We ran r²SCAN shifted to the HSE06 gap on Rb2PbIn2O6 (C2/m, No. 12) and found that its static index of refraction (electronic only) is 1.90, its ε_∞ is 3.59, its real refractive index (589 nm) is 1.95, its zero-frequency electronic birefringence Δn(0) is 0.106, its double refraction for 589 nm light is 0.116 and its V_d is 20. We ran r²SCAN shifted to the HSE06 gap on CsPF6 (R-3, No. 148) and found that its static index of refraction (electronic only) is 1.40, its ε_∞ is 1.96, its real refractive index (589 nm) is 1.40, its zero-frequency electronic birefringence Δn(0) is 0.005, its double refraction for 589 nm light is 0.005 and its V_d is 120. When CaIn2S4 (Cmcm, No. 63) is calculated with r²SCAN shifted to the HSE06 gap, the static index of refraction (electronic only) is 2.63, the ε_∞ is 6.92, the real refractive index (589 nm) is 2.94, the zero-frequency electronic birefringence Δn(0) is 0.068, the double refraction for 589 nm light is 0.201 and the E_onset (direct absorption, α = 1/μm) is 2.09 eV. We ran r²SCAN shifted to the HSE06 gap on BaBiF6 (R-3m, No. 166) and found that its static index of refraction (electronic only) is 1.87, its ε_∞ is 3.49, its real refractive index (589 nm) is 1.31, its zero-frequency electronic birefringence Δn(0) is 0.384, its double refraction for 589 nm light is 0.797 and its E_onset (direct absorption, α = 1/μm) is 1.59 eV. When Ba3Te2F2 (C2/m) is calculated with r²SCAN+rVV10 shifted to the HSE06 gap, the static index of refraction (electronic only) is 2.23, the ε_∞ is 4.96, the real refractive index (589 nm) is 2.39, the zero-frequency electronic birefringence Δn(0) is 0.146, the double refraction for 589 nm light is 0.215 and the V_d is 8.6. We ran r²SCAN shifted to the HSE06 gap on Ca2ScNbO6 (P2_1/c, No. 14) and found that its static index of refraction (electronic only) is 2.06, its ε_∞ is 4.26, its real refractive index (589 nm) is 2.11, its zero-frequency electronic birefringence Δn(0) is 0.015, its double refraction for 589 nm light is 0.016 and its V_d is 29. We ran r²SCAN shifted to the HSE06 gap on Ca2InIrO6 (P2_1/c, No. 14) and found that its static index of refraction (electronic only) is 2.45, its ε_∞ is 6.00, its real refractive index (589 nm) is 2.46, its zero-frequency electronic birefringence Δn(0) is 0.156, its double refraction for 589 nm light is 0.483 and its E_onset (direct absorption, α = 1/μm) is 1.44 eV. When Cd3ZnTe4 (I-42m, No. 121) is calculated with r²SCAN+rVV10 shifted to the HSE06 gap, the static index of refraction (electronic only) is 2.70, the ε_∞ is 7.28, the real refractive index (589 nm) is 3.03, the zero-frequency electronic birefringence Δn(0) is 0.005, the double refraction for 589 nm light is 0.001 and the E_onset (direct absorption, α = 1/μm) is 1.74 eV. When CrSbBr6 (C2, No. 5) is calculated with r²SCAN+U+rVV10 shifted to the HSE06 gap, the static index of refraction (electronic only) is 2.27, the ε_∞ is 5.15, the real refractive index (589 nm) is 2.43, the zero-frequency electronic birefringence Δn(0) is 0.102, the double refraction for 589 nm light is 0.117 and the E_onset (direct absorption, α = 1/μm) is 2.38 eV. We ran r²SCAN+rVV10 shifted to the HSE06 gap on VPS4 (P-1, No. 2) and found that its static index of refraction (electronic only) is 2.54, its ε_∞ is 6.43, its real refractive index (589 nm) is 2.70, its zero-frequency electronic birefringence Δn(0) is 0.390, its double refraction for 589 nm light is 0.492 and its E_onset (direct absorption, α = 1/μm) is 2.64 eV. We ran r²SCAN+U shifted to the HSE06 gap on Ba7CoV6O21Cl4 (Cmcm) and found that its static index of refraction (electronic only) is 1.96, its ε_∞ is 3.86, its real refractive index (589 nm) is 2.01, its zero-frequency electronic birefringence Δn(0) is 0.100, its double refraction for 589 nm light is 0.110 and its V_d is 27. We ran r²SCAN shifted to the HSE06 gap on Sr3CaTi4O12 (C2, No. 5) and found that its static index of refraction (electronic only) is 2.22, its ε_∞ is 4.93, its real refractive index (589 nm) is 2.31, its zero-frequency electronic birefringence Δn(0) is 0.010, its double refraction for 589 nm light is 0.014 and its V_d is 19. We ran r²SCAN+rVV10 shifted to the HSE06 gap on NH4N5 (Pcca, No. 54) and found that its static index of refraction (electronic only) is 1.63, its ε_∞ is 2.66, its real refractive index (589 nm) is 1.65, its zero-frequency electronic birefringence Δn(0) is 0.206, its double refraction for 589 nm light is 0.215 and its V_d is 56. We ran r²SCAN+U shifted to the HSE06 gap on Co2ThPaO8 (I-4m2, No. 119) and found that its static index of refraction (electronic only) is 2.31, its ε_∞ is 5.36, its real refractive index (589 nm) is 2.57, its zero-frequency electronic birefringence Δn(0) is 0.219, its double refraction for 589 nm light is 0.298 and its E_onset (direct absorption, α = 1/μm) is 2.27 eV. When Ba3Ho2Cu2PtO10 (C2/m, No. 12) is calculated with r²SCAN shifted to the HSE06 gap, the static index of refraction (electronic only) is 2.06, the ε_∞ is 4.24, the real refractive index (589 nm) is 2.11, the zero-frequency electronic birefringence Δn(0) is 0.118, the double refraction for 589 nm light is 0.145 and the V_d is 27. We ran r²SCAN shifted to the HSE06 gap on Cs2NaPO4 (P2_1/m, No. 11) and found that its static index of refraction (electronic only) is 1.64, its ε_∞ is 2.70, its real refractive index (589 nm) is 1.66, its zero-frequency electronic birefringence Δn(0) is 0.007, its double refraction for 589 nm light is 0.008 and its V_d is 62.